Simulation summary

[r²SCAN] tetragonal Li4Ca3F10 (I4/mmm): crystallographic density D_x = 2.97 g/cc, decomposition energy (negative if stable) = 39 meV per atom, cohesive energy = 4.96 eV per atom
[r2SCAN+rVV10] rhombohedral Sn3Ir2S3 (R-3): crystallographic density D_x = 8.27 g/cc, decomposition energy (negative if stable) = 127 meV per atom, cohesive energy = 4.79 eV per atom; vs expt.: IrSn1.5S1.5 (alloy, skutterudite-type, ordered anions, R-3): density = 8.42 g/cm³ (298 K, X-ray density)
[r²SCAN] tetragonal CaMnGa (P4/nmm): crystallographic density D_x = 4.04 g/cc, decomposition energy (negative if stable) = 4 meV per atom, cohesive energy = 3.07 eV per atom, density of states at the Fermi energy = 0.36 per eV per atom
[r2SCAN+rVV10] rocksalt SnTe (Fm-3m): crystallographic density D_x = 6.45 g/cc, decomposition energy (negative if stable) = -39 meV per atom, cohesive energy = 3.27 eV per atom, density of states at the Fermi energy = 0.00 per eV per atom; vs expt.: density = 6.445 g/cm³ (single crystal, 300 K), cohesive energy = 568 kJ/mol (heats of formation)
[r2SCAN+rVV10] Rb5I3BrCl (I4mm): crystallographic density D_x = 3.44 g/cc, cohesive energy = 2.99 eV per atom
[r2SCAN+D4] cubic P4O6 (Fd-3m): crystallographic density D_x = 2.14 g/cc, decomposition energy (negative if stable) = 201 meV per atom; vs expt.: P4O6 (monoclinic, P21/m): density = 2.13 g/cm³
[r2SCAN+U] tetragonal CoMnF6 (P4/mmm): crystallographic density D_x = 3.39 g/cc, decomposition energy (negative if stable) = 73 meV per atom, density of states at the Fermi energy = 0.14 per eV per atom
[r2SCAN+U+rVV10] tetragonal CaMnCl4 (I41/a): crystallographic density D_x = 2.74 g/cc, decomposition energy (negative if stable) = 30 meV per atom
[r²SCAN] tetragonal Li2CuBN2 (P42/mnm): crystallographic density D_x = 3.32 g/cc, decomposition energy (negative if stable) = 141 meV per atom, cohesive energy = 4.46 eV per atom
[r2SCAN+rVV10] triclinic Sr2C3ON4(CO3) (P1): crystallographic density D_x = 3.45 g/cc, cohesive energy = 6.02 eV per atom
[r2SCAN+U] tetragonal Ag2FeCl4 (I-42m): crystallographic density D_x = 3.48 g/cc, decomposition energy (negative if stable) = 62 meV per atom
[r2SCAN+U] cubic NiO (Fm-3m): crystallographic density D_x = 6.78 g/cc, decomposition energy (negative if stable) = -93 meV per atom; vs expt.: density = 6.809 g/cm³ (bunsenite, X-ray density)